DFT results

Ca<sub>2</sub>MnRh<sub>4</sub>Sb<sub>3</sub> (P-4m2, no. 115) / DFT-r2SCAN / magnitude of m<sub>s</sub>(Mn) with SOC: 3.91 Bohr magnetons
Na<sub>3</sub>ReBr<sub>8</sub> (C222, no. 21) / r2SCAN+rVV10 / magnitude of m<sub>s</sub>(Re) with SOC: 1.67 Bohr magnetons / total spin magnetic moment with spin-orbit coupling: 2.44 μB per formula unit
Ba<sub>3</sub>CuTa<sub>2</sub>O<sub>9</sub> (C2/m, no. 12) / r2SCAN+U / magnitude of m<sub>s</sub>(Cu) with SOC: 0.75 Bohr magnetons
Hf3TiZn4 (P4/mmm) / DFT-r2SCAN / magnitude of m<sub>s</sub>(Ti) with SOC: 0.30 Bohr magnetons
RuRh<sub>2</sub>Pt<sub>9</sub> (P4/mmm, no. 123) / DFT-r2SCAN / magnitude of m<sub>s</sub>(Ru) with SOC: 1.53 Bohr magnetons / magnitude of m<sub>s</sub>(Rh) with SOC: 0.05 Bohr magnetons
CaBiPuO<sub>6</sub> (P-31c, no. 163) / DFT-r2SCAN / magnitude of m<sub>s</sub>(Pu) with SOC: 1.08 Bohr magnetons / total spin magnetic moment with spin-orbit coupling: 0.95 μB per formula unit
UMo<sub>5</sub>O<sub>16</sub> (P2, no. 3) / r2SCAN+U / magnitude of m<sub>s</sub>(U) with SOC: 0.87 Bohr magnetons
FeCoIr<sub>4</sub> (Cmc2<sub>1</sub>, no. 36) / DFT-r2SCAN / magnitude of m<sub>s</sub>(Fe) with SOC: 3.08 Bohr magnetons / magnitude of m<sub>s</sub>(Co) with SOC: 1.84 Bohr magnetons
TlCuF<sub>3</sub> (I4/mcm, no. 140) / DFT-r2SCAN / magnitude of m<sub>s</sub>(Cu) with SOC: 0.72 Bohr magnetons
AmOS (Cmce, no. 64) / DFT-r2SCAN / magnitude of m<sub>s</sub>(Am) with SOC: 5.23 Bohr magnetons
Fe<sub>3</sub>Pt<sub>3</sub>Cu<sub>2</sub> (Immm, no. 71) / DFT-r2SCAN / magnitude of m<sub>s</sub>(Pt) with SOC: 0.33 Bohr magnetons / total spin magnetic moment with spin-orbit coupling: 10.38 μB per formula unit
Cl₄F₂Tl₂U (C2/m, No. 12) / r2SCAN+rVV10 / magnitude of m<sub>s</sub>(U) with SOC: 1.48 Bohr magnetons
TlEu(CO<sub>3</sub>)<sub>2</sub> (C2/c, no. 15) / DFT-r2SCAN / magnitude of m<sub>s</sub>(Eu) with SOC: 6.00 Bohr magnetons / total spin magnetic moment with spin-orbit coupling: 5.98 μB per formula unit
HfCo<sub>2</sub>Ga<sub>3</sub> (P6/mmm, no. 191) / DFT-r2SCAN / magnitude of m<sub>s</sub>(Co) with SOC: 0.53 Bohr magnetons
WMoFeB<sub>2</sub> (Imm2, no. 44) / DFT-r2SCAN / magnitude of m<sub>s</sub>(Fe) with SOC: 1.73 Bohr magnetons
La<sub>2</sub>Y<sub>2</sub>Sn<sub>2</sub>O (I4/mmm, no. 139) / DFT-r2SCAN / magnitude of m<sub>s</sub>(La) with SOC: 0.20 Bohr magnetons / total spin magnetic moment with spin-orbit coupling: 1.69 μB per formula unit
CoRhIr<sub>2</sub> (C2/m, no. 12) / DFT-r2SCAN / magnitude of m<sub>s</sub>(Co) with SOC: 2.03 Bohr magnetons
K4HgNp3O12 (Im-3m) / r2SCAN+U / magnitude of m<sub>s</sub>(Np) with SOC: 0.92 Bohr magnetons
FeRh<sub>2</sub>Pt (I-4m2, no. 119) / DFT-r2SCAN / magnitude of m<sub>s</sub>(Fe) with SOC: 3.38 Bohr magnetons / magnitude of m<sub>s</sub>(Rh) with SOC: 0.40 Bohr magnetons / magnitude of m<sub>s</sub>(Pt) with SOC: 0.23 Bohr magnetons / total spin magnetic moment with spin-orbit coupling: 4.24 μB per formula unit
NiI<sub>3</sub> (C2/m, no. 12) / r2SCAN+U+rVV10 / magnitude of m<sub>s</sub>(Ni) with SOC: 1.45 Bohr magnetons / total spin magnetic moment with spin-orbit coupling: 1.74 μB per formula unit
Ag<sub>2</sub>PbRuCl<sub>8</sub> (P-1, no. 2) / r2SCAN+rVV10 / magnitude of m<sub>s</sub>(Ru) with SOC: 1.10 Bohr magnetons
Na2BaNpF8 (I-4m2) / DFT-r2SCAN / magnitude of m<sub>s</sub>(Np) with SOC: 2.53 Bohr magnetons / total spin magnetic moment with spin-orbit coupling: 2.88 μB per formula unit
Fe<sub>4</sub>Ni<sub>3</sub>Pt (Pmma, no. 51) / DFT-r2SCAN / magnitude of m<sub>s</sub>(Fe) with SOC: 3.02 Bohr magnetons / magnitude of m<sub>s</sub>(Ni) with SOC: 0.80 Bohr magnetons / magnitude of m<sub>s</sub>(Pt) with SOC: 0.35 Bohr magnetons / total spin magnetic moment with spin-orbit coupling: 14.13 μB per formula unit
HfNb<sub>2</sub>Mn<sub>3</sub> (P4/mmm, no. 123) / DFT-r2SCAN / magnitude of m<sub>s</sub>(Mn) with SOC: 0.31 Bohr magnetons / total spin magnetic moment with spin-orbit coupling: 0.38 μB per formula unit